DFT results

Sc4Ru2NiGa [R-3m], Y substituting for Sc (next to 3 Ga, 1 Ni, 4 Ru and 6 Sc), 1 in 16 / HSE06 / density of states N(E) averaged over approximately EF ± 0.4 eV: 0.379 states/eV per atom
lacunar spinel GaTi4S8, point defect Br_S (3-fold site), 12.5% Br doping / AM05 / density of states N(E) averaged over approximately EF ± 0.4 eV: 0.678 states/eV per atom
Mg5In2Ga [C2/m], neutral Mg vacancy (next to 4 Ga and 8 Mg), 32-atom cell / LDA / density of states N(E) averaged over approximately EF ± 0.4 eV: 0.373 states/eV per atom
Ga2Mo2C [P63/mmc], point defect Sn_Ga, 1 in every 16 substituted / PBEsol / density of states N(E) averaged over approximately EF ± 0.4 eV: 0.422 states/eV per atom
IrCr3Hf2 [P63/mmc] / PBEsol / density of states N(E) averaged over approximately EF ± 0.4 eV: 0.932 states/eV per atom
Co5RhTi2 [I4/mmm] / PBEsol / density of states N(E) averaged over approximately EF ± 0.4 eV: 1.363 states/eV per atom
Pt9RuMg2 [P4/mmm], point defect Ir_Pt (site 3 of 4), 1 in every 18 substituted / HSE06 / density of states N(E) averaged over approximately EF ± 0.4 eV: 0.597 states/eV per atom
CoIrZrMg [F-43m] / HSEsol / density of states N(E) averaged over approximately EF ± 0.4 eV: 0.192 states/eV per atom
NbMg5O6 [C2/m] / WC / density of states N(E) averaged over approximately EF ± 0.4 eV: 0.569 states/eV per atom
NbWS4 [R3m], neutral Nb-on-W antisite (site 1 of 2), 36-atom cell / r2SCAN / density of states N(E) averaged over approximately EF ± 0.4 eV: 0.443 states/eV per atom
U2Fe2Sn [P4/mbm] / PBEsol (remark: doubtful: the average over energy may be far from the value at the Fermi level itself, and can even change the other way) / density of states N(E) averaged over approximately EF ± 0.4 eV: 1.439 states/eV per atom
Mg3La4Co2 [P2/m], neutral Mg vacancy (10-fold site), 36-atom cell / PBEsol / density of states N(E) averaged over approximately EF ± 0.4 eV: 0.965 states/eV per atom
Ba2Ga7Sn [C222], Ge substituting for Ga (site 3 of 5), 1 in 21 / PBEsol / density of states N(E) averaged over approximately EF ± 0.4 eV: 0.291 states/eV per atom
Co3Ru3MoW [P-6m2], point defect Rh_Ru, 1 in every 9 substituted / SG4 / density of states N(E) averaged over approximately EF ± 0.4 eV: 0.913 states/eV per atom
SnAl5Sr3Ba2 [P-6m2], point defect Cd_Al (3-fold site), 1 in every 20 substituted / BEEF-vdW (remark: doubtful) / density of states N(E) averaged over approximately EF ± 0.4 eV: 0.413 states/eV per atom
Sc6Te3S2 [C2] / HSE06 / density of states N(E) averaged over approximately EF ± 0.4 eV: 0.443 states/eV per atom